Calculations on M'-type LuTaO₄ (under uniaxial strain of +1% in the [010] direction) with AM05 yield a hole conductivity effective mass (directional harmonic mean) of 2.215 mₑ.